Simulation summary

tetragonal WNbVC₃ (I4mm, no. 107), +1% uniaxial strain along [100] | vdW-DF-C09 | DOS within ~0.2 eV of E_F: 0.473 states/eV per atom
trigonal Pt₃Se₄Te₂ (P3m1, no. 156), at 0.5 GPa | rVV10 | DOS within ~0.2 eV of E_F: 0.350 states/eV per atom
hexagonal VMo₂C (P6₃/mmc, no. 194) | hybrid DFT (HSE06) | DOS within ~0.2 eV of E_F: 0.447 states/eV per atom | spin polarization ratio near the Fermi energy: 7.14 % | maximum spin magnetic moment on a single atom: 1.722 Bohr magnetons
tetragonal PtMgSrGe₂ (I4̄m2, no. 119), +1.5% biaxial strain in the (001) plane | BEEF-vdW | DOS within ~0.2 eV of E_F: 0.373 states/eV per atom | strain-induced change in total energy: 3.017 meV atom⁻¹ | ⟨σ_∥⟩ (tension positive): 1.490 GPa
monoclinic BiMoAs (C2/m, no. 12) | r2SCAN+SOC | DOS within ~0.2 eV of E_F: 0.719 states/eV per atom
SrMgSn3 (I-4m2) | HSE12 | DOS within ~0.2 eV of E_F: 0.360 states/eV per atom | elastic constant C11: 41.84 GPa | elastic constant C12: 31.99 GPa | elastic constant C13: 38.49 GPa | elastic constant C33: 64.80 GPa | elastic constant C44: -0.74 GPa
tetragonal Au₅YAs (P4/mmm, no. 123), on the lattice of YPt5As | DFT (r2SCAN) | DOS within ~0.2 eV of E_F: 0.382 states/eV per atom
orthorhombic Y₄AsBiSb₂ (Cmmm, no. 65), -2.4% biaxial strain in the (001) plane | hybrid DFT (HSE06) | DOS within ~0.2 eV of E_F: 0.096 states/eV per atom | strain-induced change in total energy: 14.02 meV atom⁻¹ | ⟨σ_∥⟩ (tension positive): -3.386 GPa
hcp Hf (P63/mmc), -1% biaxial strain in the (10-10) plane | hybrid DFT (HSE06) | DOS within ~0.2 eV of E_F: 0.498 states/eV per atom | mean magnitude of the group velocity on the Fermi surface: 5.539 10⁵ m/s | strain-induced change in total energy: 2.813 meV atom⁻¹ | ⟨σ_∥⟩ (tension positive): -1.994 GPa
hexagonal AlPdZr (P6₃/mmc, no. 194), on the lattice of ZrNiAl | WC | DOS within ~0.2 eV of E_F: 0.425 states/eV per atom
orthorhombic W₂Zr₂C₃ (Imm2, no. 44) | r2SCAN+D3(BJ)-ATM+SOC | DOS within ~0.2 eV of E_F: 0.421 states/eV per atom
Sn3S4Te2 (P3m1) | rVV10 | DOS within ~0.2 eV of E_F: 0.386 states/eV per atom
orthorhombic Rh₂Re (Cmcm, no. 63), +2% biaxial strain in the (010) plane | BEEF-vdW | DOS within ~0.2 eV of E_F: 0.737 states/eV per atom | strain-induced change in total energy: 19.52 meV atom⁻¹ | ⟨σ_∥⟩ (tension positive): 10.76 GPa
W3Cr (Fm-3m) | hybrid DFT (HSE06) | DOS within ~0.2 eV of E_F: 0.389 states/eV per atom | G_VRH: 161.5 GPa | Young's modulus E in the Hill approximation: 412.9 GPa | elastic constant C11: 572.4 GPa | elastic constant C12: 179.8 GPa | elastic constant C44: 141.7 GPa
rock-salt InSe (Fm-3m) | PBEsol+D3 | DOS within ~0.2 eV of E_F: 0.495 states/eV per atom | mean magnitude of the group velocity on the Fermi surface: 8.471 10⁵ m/s
VS2 (R-3m), -1.6% biaxial strain in the (0001) plane | DFT (LDA) | DOS within ~0.2 eV of E_F: 0.696 states/eV per atom | mean magnitude of the group velocity on the Fermi surface: 3.256 10⁵ m/s | strain-induced change in total energy: 5.661 meV atom⁻¹ | ⟨σ_∥⟩ (tension positive): -3.737 GPa